r2SCAN+U predicts that MgCoBO4 (Pnma) has a quadrupole coupling size (Co) of 52.0 MHz, a highest NQR line (Co) of 10.8 MHz, a field gradient Vzz (B) of 0.55 ×10²¹ V/m², a field gradient's asymmetry (B) of 0.12, a quadrupole coupling size (B) of 0.543 MHz and a highest NQR line (B) of 0.272 MHz.

DFT-r2SCAN gives CaZn(AsO4)(OH) (P2_12_12_1) a quadrupole coupling size (Zn) of 28.0 MHz, a highest NQR line (Zn) of 8.34 MHz, a field gradient Vzz (H) of 3.44 ×10²¹ V/m², a field gradient's asymmetry (H) of 0.02, a quadrupole coupling size (H) of 0.238 MHz and a highest NQR line (H) of 0.179 MHz.

r2SCAN+U gives the barium bismuth copper oxide Ba2BiCu3O6 (P4/mmm) a quadrupole coupling size (Bi) of 53.0 MHz and a highest NQR line (Bi) of 8.84 MHz.

DFT-r2SCAN gives KRhIO6 (P312) a quadrupole coupling size (O) of 8.36 MHz and a highest NQR line (O) of 2.23 MHz.

r2SCAN+rVV10 predicts that C16H13BrN4O4S (P-1) has a quadrupole coupling size (Br) of 555 MHz and a highest NQR line (Br) of 278 MHz.

DFT-r2SCAN gives the Fe-Rh-Cu compound Fe2RhCu (P4/mmm) a quadrupole coupling size (Cu) of 9.22 MHz and a highest NQR line (Cu) of 4.61 MHz.

r2SCAN+U gives Sr2InMoO6 (P21/c) a quadrupole coupling size (In) of 138 MHz, a highest NQR line (In) of 22.8 MHz, a field gradient Vzz (Mo) of 6.88 ×10²¹ V/m², a field gradient's asymmetry (Mo) of 0.06, a quadrupole coupling size (Mo) of 3.66 MHz and a highest NQR line (Mo) of 1.10 MHz.

r2SCAN+U gives the calcium magnesium plutonium oxide Ca2MgPuO6 (P2_1/c) a quadrupole coupling size (Mg) of 1.52 MHz and a highest NQR line (Mg) of 0.446 MHz.